At the MACE-MPA-0 (machine-learned potential) level, Ni2Cu (I41/amd) shows a formation energy of 0.04 eV per atom.
According to DFT (r2SCAN), Ag3Au4La2 (Fmmm) has a formation energy of -0.54 eV per atom.